First-principles data

A (101) slab of CuO in No. 131 (10.3 Å thick) was studied in PBE, where its avg. NN distance rNN equals 1.901 Å, its z_max − z_min of the slab's atomic positions equals 8.743 Å and its shortest interatomic contact equals 1.846 Å.
The (100) surface of In4AlSb5 in Imm2 (6.9 Å film) was studied in PBEsol, where its avg. NN distance rNN equals 2.765 Å, its z_max − z_min of the slab's atomic positions equals 5.209 Å and its shortest interatomic contact equals 2.653 Å.
Within PBEsol, the (100) surface of Ag3Sn in Pmmn (7.2 Å film) is found to have an avg. NN distance rNN of 2.911 Å, a z_max − z_min of the slab's atomic positions of 5.008 Å and a shortest interatomic contact of 2.860 Å.
A (010) slab of Al2GaInSb4 in No. 8 (6.6 Å thick) was studied in r2SCAN, where its avg. NN distance rNN equals 2.680 Å, its z_max − z_min of the slab's atomic positions equals 5.119 Å and its shortest interatomic contact equals 2.632 Å.
Within rVV10, a nanosheet of CdGeSe3 in No. 160 (1L) is found to have an avg. NN distance rNN of 2.693 Å, a height difference Δz between the highest and lowest atoms of 6.718 Å and an a-axis length of 3.819 Å.
Within LDA, a (11-20) slab of AlGa2P3 in No. 156 (7.7 Å thick) is found to have an avg. NN distance rNN of 2.315 Å, a z_max − z_min of the slab's atomic positions of 6.202 Å and a shortest interatomic contact of 2.301 Å.
A (010) slab of Sb4Se3Te3 in No. 12 (6.2 Å thick) was studied in PBEsol, where its avg. NN distance rNN equals 2.692 Å, its z_max − z_min of the slab's atomic positions equals 4.322 Å and its shortest interatomic contact equals 2.493 Å.
Within LDA, a (100) slab of MnP in No. 62 (7.8 Å thick) (remark: doubtful) is found to have an avg. NN distance rNN of 2.222 Å, a z_max − z_min of the slab's atomic positions of 6.976 Å and a shortest interatomic contact of 2.199 Å.
A (010) slab of Nb3Ru4Ta in No. 65 (5.9 Å thick) was studied in PBEsol, where its avg. NN distance rNN equals 2.593 Å, its z_max − z_min of the slab's atomic positions equals 5.103 Å and its shortest interatomic contact equals 2.552 Å.
A (111) film of NiSi2 (about 9 Å thick, with V for the outermost Si) was studied in PBEsol, where its avg. NN distance rNN equals 2.310 Å, its height difference Δz between the highest and lowest atoms equals 7.742 Å and its first-neighbor distance from a substitutional site to the film's host atoms equals 2.351 Å.
Within r2SCAN, a (11-20) slab of CNbV in No. 156 (4.5 Å thick) is found to have an avg. NN distance rNN of 2.018 Å, a z_max − z_min of the slab's atomic positions of 2.954 Å and a shortest interatomic contact of 1.965 Å.
Within PBE, a (11-20) slab of As2GaIn in No. 156 (6.3 Å thick) is found to have an avg. NN distance rNN of 2.524 Å, a z_max − z_min of the slab's atomic positions of 4.822 Å and a shortest interatomic contact of 2.449 Å.
Within PBE, a (001) slab of CrSi6Ti2 in No. 21 (6.4 Å thick) (remark: doubtful) is found to have an avg. NN distance rNN of 2.497 Å, a z_max − z_min of the slab's atomic positions of 4.387 Å and a shortest interatomic contact of 2.462 Å.
A (11-20) slab of BrCa2Sb in No. 187 (10.6 Å thick) was studied in PBEsol, where its avg. NN distance rNN equals 3.020 Å, its z_max − z_min of the slab's atomic positions equals 8.778 Å and its shortest interatomic contact equals 3.008 Å.
A (11-20) slab of HfN2Ta in No. 187 (4.5 Å thick) was studied in r2SCAN, where its avg. NN distance rNN equals 2.039 Å, its z_max − z_min of the slab's atomic positions equals 2.961 Å and its shortest interatomic contact equals 1.972 Å.
A (11-20) slab of CdO2Zn in No. 156 (10.1 Å thick) was studied in PBEsol, where its avg. NN distance rNN equals 1.980 Å, its z_max − z_min of the slab's atomic positions equals 8.877 Å and its shortest interatomic contact equals 1.860 Å.
A (001) slab of orthorhombic BCr (8.7 Å thick) was studied in PBEsol, where its avg. NN distance rNN equals 1.933 Å, its z_max − z_min of the slab's atomic positions equals 7.239 Å and its shortest interatomic contact equals 1.741 Å.
Within PBE, a (100) slab of O4TiW in No. 119 (7.9 Å thick) is found to have an avg. NN distance rNN of 1.901 Å, a z_max − z_min of the slab's atomic positions of 6.855 Å and a shortest interatomic contact of 1.797 Å.
A (010)-cut slab of MgS3Zn2 (~12 Å thick ({110} of the parent cubic lattice), outermost S replaced by Te) was studied in LDA, where its avg. NN distance rNN equals 2.342 Å, its height difference Δz between the highest and lowest atoms equals 10.83 Å and its first-neighbor distance from a substitutional site to the film's host atoms equals 2.505 Å.
Within r2SCAN, a (001) slab of FeSi-type AlPt (9.7 Å thick) is found to have an avg. NN distance rNN of 2.538 Å, a z_max − z_min of the slab's atomic positions of 7.995 Å and a shortest interatomic contact of 2.498 Å.
Within PBE, the (11-20) surface of Ga2PSb in R3m (8.3 Å film) is found to have an avg. NN distance rNN of 2.448 Å, a z_max − z_min of the slab's atomic positions of 7.285 Å and a shortest interatomic contact of 2.359 Å.
Within PBE, a nanosheet of Al5GaSe6 is found to have an avg. NN distance rNN of 2.467 Å, a height difference Δz between the highest and lowest atoms of 4.897 Å, an a-axis length of 6.551 Å and a mean separation ⟨d⟩ between aluminum and its 4 closest neighbors of 2.494 Å.
A (100) slab of β-Ga2O3 (17.9 Å thick) was studied in PBEsol, where its avg. NN distance rNN equals 1.869 Å, its z_max − z_min of the slab's atomic positions equals 16.07 Å and its shortest interatomic contact equals 1.831 Å.
A (11-20) slab of C2NbTa in No. 187 (3.7 Å thick) was studied in PBEsol, where its avg. NN distance rNN equals 2.084 Å, its z_max − z_min of the slab's atomic positions equals 2.946 Å and its shortest interatomic contact equals 1.999 Å.